{"compound": "amorphous InGaZnO4 of low density (4.75 g/cm³)", "system": "O atom (bonded to 1 In, 1 Ga and 2 Zn; 3.48 Å from the defect) at an O vacancy (charge +2; the missing O was bonded to 2 Ga and 1 Zn; nearest metals Ga at 2.5 Å, Ga at 2.9 Å, Zn at 3.0 Å, Ga at 3.6 Å and In at 3.8 Å)", "method": "LAK on r2SCAN geometries", "remark": "such values missed their lab check; a learned potential made the glass", "¹⁷O quadrupolar coupling constant C_Q [MHz]": 3.24}
{"compound": "amorphous indium gallium zinc oxide with an atomic ratio of In:Ga:Zn = 2:1:1", "system": "O atom (of a hydroxyl; neighbours Ga at 2.03 Å (which has 5 O), In at 2.30 Å (4 O); H at 0.980 Å; 0.98 Å from the defect) at interstitial H (charge -1; as a hydroxyl; nearest metals Ga at 2.4 Å, Ga at 2.7 Å, In at 2.7 Å, Ga at 2.8 Å and Ga at 3.1 Å)", "method": "HSE06 on r2SCAN geometries", "remark": "such values missed their lab check; a learned potential made the glass; the structure isn't a minimum in HSE06; it may ionize in a larger cell; metals trap two of the electrons, and in HSE06 such forms are almost never as stable as charge +1; the sign means little, as η is near 1", "¹⁷O quadrupolar coupling constant C_Q [MHz]": 5.43, "electric-field-gradient (EFG) asymmetry η": 0.91}
{"compound": "amorphous indium gallium zinc oxide with an atomic ratio of In:Ga:Zn = 1:2:1", "system": "O atom (bonded to 2 Ga and 1 Zn; 2.91 Å from the defect) at an O vacancy holding one H (charge +1; as H on metal; the missing O was bonded to 1 In, 1 Ga and 1 Zn; nearest metals Ga at 1.8 Å, In at 2.1 Å, Zn at 2.5 Å, Ga at 2.8 Å and Zn at 3.4 Å)", "method": "LAK on r2SCAN geometries", "remark": "such values missed their lab check; a learned potential made the glass", "¹⁷O quadrupolar coupling constant C_Q [MHz]": 4.78}
{"compound": "amorphous InZnO_x (In/Zn = 5/1)", "system": "O atom (bonded to 3 In and 1 Zn at 1.93 to 2.59 Å), quenched sample no. 1, free of defects", "method": "r2SCAN with semicore states", "remark": "such values missed their lab check; a learned potential made the glass", "¹⁷O quadrupolar coupling constant C_Q [MHz]": 3.50}
{"compound": "amorphous indium gallium zinc oxide with an atomic ratio of In:Ga:Zn = 5:1:3", "system": "O atom (bonded to 2 In and 1 Ga at 1.82 to 2.18 Å), quenched sample no. 3, free of defects", "method": "r²SCAN", "remark": "such values missed their lab check; a learned potential made the glass", "¹⁷O quadrupolar coupling constant C_Q [MHz]": 5.48, "electric-field-gradient (EFG) asymmetry η": 0.37}
{"compound": "amorphous In-Ga-Zn oxide (In:Ga:Zn = 1:1:2)", "system": "O atom (bonded to 1 In and 2 Ga; 3.38 Å from the defect) at interstitial H (charge +1; as a hydroxyl; nearest metals Ga at 2.3 Å, Zn at 2.4 Å, Ga at 2.7 Å, Zn at 2.9 Å and Ga at 3.6 Å)", "method": "HSE06 on r2SCAN geometries", "remark": "such values missed their lab check; a learned potential made the glass", "¹⁷O quadrupolar coupling constant C_Q [MHz]": 6.12}
{"compound": "amorphous InZnO_x (In/Zn = 1/3)", "system": "O atom (neighbours Zn at 1.96 Å (which has 4 O), Zn at 2.08 Å (4 O), In at 2.12 Å (6 O), In at 2.37 Å (5 O); 2.51 Å from the defect) at interstitial H (charge -1; as H on metal; nearest metals Zn at 1.7 Å, In at 1.9 Å, Zn at 2.6 Å, Zn at 2.8 Å and Zn at 3.2 Å)", "method": "HSE06 on r2SCAN geometries", "remark": "such values missed their lab check; a learned potential made the glass; usually not the lowest form at this charge", "¹⁷O quadrupolar coupling constant C_Q [MHz]": 2.75, "electric-field-gradient (EFG) asymmetry η": 0.86}
{"compound": "Ga2O3 in the amorphous phase", "system": "O atom (bonded to 3 Ga; 2.55 Å from the defect) at interstitial H (charge -1; as H on metal; nearest metals Ga at 1.6 Å, Ga at 1.7 Å, Ga at 2.5 Å, Ga at 2.6 Å and Ga at 3.2 Å)", "method": "r²SCAN", "remark": "such values missed their lab check; a learned potential made the glass; usually not the lowest form at this charge", "¹⁷O quadrupolar coupling constant C_Q [MHz]": 6.34, "electric-field-gradient (EFG) asymmetry η": 0.23}
{"compound": "amorphous InZnO_x (In/Zn = 2/1)", "system": "O atom (bonded to 3 In and 1 Zn at 2.01 to 2.23 Å), quenched sample no. 1, free of defects", "method": "LAK on r2SCAN geometries", "remark": "such values missed their lab check; a learned potential made the glass", "¹⁷O quadrupolar coupling constant C_Q [MHz]": -2.80}
{"compound": "amorphous indium gallium zinc oxide with an atomic ratio of In:Ga:Zn = 1:3:2", "system": "O atom (bonded to 2 Ga and 1 Zn; 2.50 Å from the defect) at an O vacancy holding two H (charge 0; as two H on metals; the missing O was bonded to 2 Ga and 1 Zn; nearest metals Ga at 1.9 Å, Ga at 2.0 Å, Zn at 2.2 Å, Ga at 3.1 Å and Ga at 3.2 Å)", "method": "LAK on r2SCAN geometries", "remark": "such values missed their lab check; a learned potential made the glass", "¹⁷O quadrupolar coupling constant C_Q [MHz]": -3.26}